gas-phase dissociative electron attachment e⁻ + Al(NMe2) → Al + NMe2⁻ | CCSD(T)//ωB97X-D3(BJ) (remark: not checked against measurements) | thermochemical threshold energy at 0 K 3.30 eV
gas-phase dipolar dissociation e⁻ + Mo(C₆H₆)(CO) → Mo(C₆H₆)⁻ + CO⁺ + e⁻ | ωB97M-V//ωB97X-D3(BJ) (remark: not checked against measurements) | thermochemical threshold energy at 0 K 15.66 eV
the gas-phase dissociative electron attachment e⁻ + SiF3(NMe2) → SiF2(NMe2) + F⁻ | ωB97M-V//ωB97X-D3(BJ) (remark: not checked against measurements) | thermochemical threshold energy at 0 K 3.66 eV
gas-phase dissociative ionization e⁻ + RhCp(PMe3) → Rh(PMe3) + Cp⁺ + 2 e⁻ | PBE0-D3(BJ)//ωB97X-D3(BJ) (remark: not checked against measurements; a ground state's spin is unsure) | thermochemical threshold energy at 0 K 11.19 eV
gas-phase ion-pair dissociation e⁻ + TaCl₄(O₂CH) → TaCl₃(O₂CH)⁺ + Cl⁻ + e⁻ | PBE0-D3(BJ)//ωB97X-D3(BJ) (remark: not checked against measurements) | thermochemical threshold energy at 0 K 7.31 eV
the gas-phase dissociative electron attachment e⁻ + AcOnBu → nBu + OAc⁻, parent molecule: butyl acetate | ωB97M-V//ωB97X-D3(BJ) (remark: not checked against measurements) | thermochemical threshold energy at 0 K 0.63 eV
Nb(NH₂)₂⁻ formation by electron attachment to gas-phase NbO(NH₂)₂ with loss of a neutral oxygen atom | r²SCAN-D4//ωB97X-D3(BJ) (remark: not checked against measurements) | thermochemical threshold energy at 0 K 7.68 eV
gas-phase dissociative ionization e⁻ + TiCpH2 → TiH2 + Cp⁺ + 2 e⁻ | r²SCAN-D4//ωB97X-D3(BJ) (remark: not checked against measurements) | thermochemical threshold energy at 0 K 12.21 eV
the gas-phase dissociative ionization e⁻ + Te(NH2)(NEtMe) → Te(NH2)⁺ + NEtMe + 2 e⁻ | CCSD(T)//ωB97X-D3(BJ) (remark: not checked against measurements; a ground state's spin is unsure) | thermochemical threshold energy at 0 K 10.05 eV
gas-phase ion-pair dissociation e⁻ + ZrH₂Cl₂ → ZrHCl₂⁺ + H⁻ + e⁻ | B2GP-PLYP-D3(BJ)//ωB97X-D3(BJ) (remark: not checked against measurements) | thermochemical threshold energy at 0 K 10.04 eV
gas-phase electron-impact dissociative ionization e + VBr₂ → VBr⁺ + Br + 2e | ωB97M-V//ωB97X-D3(BJ) (remark: not checked against measurements) | thermochemical threshold energy at 0 K 11.36 eV
gas-phase dissociative electron attachment e⁻ + Si(nPr)(OMe)3 → Si(OMe)3⁻ + nPr | B2GP-PLYP-D3(BJ)//ωB97X-D3(BJ) (remark: not checked against measurements) | thermochemical threshold energy at 0 K 2.62 eV
the gas-phase dissociative electron attachment e⁻ + TeHF → TeH + F⁻ | CCSD(T)//ωB97X-D3(BJ) (remark: not checked against measurements) | thermochemical threshold energy at 0 K 0.07 eV
MoCl(NH₂)⁻ formation by electron attachment to gas-phase MoCl₂(NH₂) with loss of a neutral chlorine atom | B2GP-PLYP-D3(BJ)//ωB97X-D3(BJ) (remark: not checked against measurements; a ground state's spin is unsure) | thermochemical threshold energy at 0 K 3.11 eV
gas-phase dissociative ionization e⁻ + GeCl(NMe2)2 → GeCl(NMe2) + NMe2⁺ + 2 e⁻ | ωB97M-V//ωB97X-D3(BJ) (remark: not checked against measurements; a ground state's spin is unsure; the ion is taken intact, though it has a lower isomer) | thermochemical threshold energy at 0 K 9.68 eV
gas-phase dissociative electron attachment e⁻ + PMe2(iPr) → PMe(iPr) + CH3⁻ | PBE0-D3(BJ)//ωB97X-D3(BJ) (remark: not checked against measurements) | thermochemical threshold energy at 0 K 3.12 eV
gas-phase dissociative ionization e⁻ + Rh(acac)(C4H6) → Rh(C4H6)⁺ + acac + 2 e⁻, acac: acetylacetonato, ligand: butadiene | r²SCAN-D4//ωB97X-D3(BJ) (remark: not checked against measurements) | thermochemical threshold energy at 0 K 10.72 eV
gas-phase reaction e + AsH(SiH₃) → SiH₃⁺ + AsH + 2e | ωB97M-V//ωB97X-D3(BJ) (remark: not checked against measurements) | thermochemical threshold energy at 0 K 10.59 eV
dissociative ionization of gaseous ReO₂Cl₂ into ReO₂Cl + Cl⁺ + 2 e⁻ by electron impact | r²SCAN-D4//ωB97X-D3(BJ) (remark: not checked against measurements) | thermochemical threshold energy at 0 K 16.51 eV
gas-phase ion-pair dissociation e⁻ + CHClBrI → CClBrI⁺ + H⁻ + e⁻ | r²SCAN-D4//ωB97X-D3(BJ) (remark: not checked against measurements) | thermochemical threshold energy at 0 K 10.71 eV
the gas-phase dissociative ionization e⁻ + CH3CF3 → CH3CF2⁺ + F + 2 e⁻, parent molecule: 1,1,1-trifluoroethane | B2GP-PLYP-D3(BJ)//ωB97X-D3(BJ) (remark: this method's mean absolute error is over its lab check's limit) | thermochemical threshold energy at 0 K 13.08 eV
the gas-phase dissociative ionization e⁻ + Mo(cod)(CO)4 → Mo(cod)(CO)3⁺ + CO + 2 e⁻, cod: 1,5-cyclooctadiene | ωB97M-V//ωB97X-D3(BJ) (remark: not checked against measurements; far from the other functionals) | thermochemical threshold energy at 0 K 8.10 eV
gas-phase dissociative electron attachment e⁻ + IMe → C5H7N2 (SMILES [CH2]n1[c-][n+](C)cc1) + H⁻, parent molecule: 1,3-dimethylimidazol-2-ylidene | r²SCAN-D4//ωB97X-D3(BJ) (remark: not checked against measurements) | thermochemical threshold energy at 0 K 3.14 eV
gas-phase dissociative ionization e⁻ + Nb(O)Me2 → Nb(O)Me + CH3⁺ + 2 e⁻ | B2GP-PLYP-D3(BJ)//ωB97X-D3(BJ) (remark: not checked against measurements) | thermochemical threshold energy at 0 K 12.74 eV